1. BaSbBr (Pnma): r²SCAN+rVV10 formation energy -1.76 eV per atom
2. Th2N2S (P-3m1): HSE06 calculated least direct gap 2.59 eV, density 9.07 g/cm³, energy above competing phases -295 meV/atom; vs experiment: density 9.04 g/cm³ (Ce2O2S type, X-ray density, X-ray diffraction)
3. CrLi4H4O (I4/m): r2SCAN magnetic moment 0.00 μB per atom
4. Rb2SrO4 (I-42d): r²SCAN, of the electrons alone refractive index 1.631, birefringence 0.023
5. LiCr(CO3)2 (R-3): r2SCAN density 3.30 g/cm³, energy above competing phases -48 meV/atom, cohesive energy 5.61 eV/atom
6. caustic soda (Cm): r²SCAN+rVV10 density 2.31 g/cm³, energy above competing phases 41 meV/atom, cohesive energy 3.54 eV/atom; vs experiment: NaOH (Cmcm): density 2.03 g/cm³, cohesive energy 999.75 kJ/mol (enthalpy of atomisation at 298 K)
7. MoClF2 (Imma): r2SCAN largest atomic moment 1.64 μB, magnetisation 0.00 T, lead of parallel spins over the best other order -58 meV per magnetic atom
8. RbCrI3 (P-1): r²SCAN+rVV10 lead of parallel spins over the best other order -3 meV per magnetic atom
9. dilithium carbonate (C2/m): r²SCAN+rVV10 density 2.07 g/cm³, energy above competing phases 46 meV/atom, cohesive energy 5.25 eV/atom; vs experiment: Li2CO3 (monoclinic, C2/c): density 2.11 g/cm³
10. CdClF (R-3m): r2SCAN volume 19.2 Å³ per atom
11. Li2Ba2BeSi5O14 (C2): r2SCAN density 3.75 g/cm³, cohesive energy 6.12 eV/atom
12. Au2BaKSb2 (P-3m1): r²SCAN+rVV10 volume 31.1 Å³ per atom